Calculated properties

According to HSE, the (010) surface of PdGaF6 (P-1) (11.2 Å film) has a WF of 9.89 eV.

According to SOGGA, the (10-10) surface of Mg3Y3CuSi2 (P-62m) (18.5 Å film) has a WF of 2.98 eV.

At the r²SCAN level, the (110) surface of Ca2Zn3Ge (Pmc2_1) (film thickness 7.6 Å) shows a WF of 4.24 eV.

At the DFT-LDA level, a neutral hafnium-site vacancy (VHf) (10-fold site) in a sheet of Hf3Se2 (20 atoms per supercell) shows a WF of 4.49 eV.

According to HSE, a (001)-cut slab of Ni4Au2Si7 (about 8 Å thick, with cobalt in place of the outermost nickel) has a WF of 4.77 eV.

According to HSE, the (100) surface of SrCa2Ga2 (I4/mmm) (film thickness 12.1 Å) has a WF of 2.84 eV.

At the MS-PBEl level, the (10-10) surface of discandium carbide (Sc2C) (P-3m1) (film thickness 14.2 Å) shows a WF of 2.72 eV.

According to r²SCAN, the (010) surface of La2PdZn (P21/m) (9.2 Å film) has a WF of 3.04 eV.

At the r2SCAN+D3(BJ) level, the (010) surface of Zr2Ti3RuN6 (C2/m) (film thickness 4.6 Å) shows a WF of 3.20 eV.

At the GGA-PBEsol level, the (010) surface of IrCu (C2/m) (film thickness 8.0 Å) shows a WF of 4.79 eV.

At the GGA-PBEsol level, the (11-20) surface of ordered HfAs0.5P0.5 (R3m) (film thickness 10.9 Å) shows a WF of 4.03 eV.

According to GGA-PBEsol, the (010) surface of Rb2LiAs (Cmcm) (film thickness 20.5 Å) (remark: doubtful) has a WF of 2.69 eV.

At the rev-vdW-DF2 level, the (100) surface of Sr2Cu (I4/mmm) (9.5 Å film) shows a WF of 3.04 eV.

According to GGA-PBEsol, the (0001) surface of gallium phosphide (GaP) (R-3m) (film thickness 19.1 Å) has a WF of 4.63 eV. In experiments on GaP (F-43m), the work function is 4.7 eV.

According to r2SCAN+SOC, the (100) surface of LaTi2Ga4 (I4/mmm) (film thickness 6.8 Å) has a WF of 4.32 eV.

According to vdW-DF3-opt2, the (010) surface of NbP2 (C2/m) (9.7 Å film) (remark: doubtful) has a WF of 4.75 eV.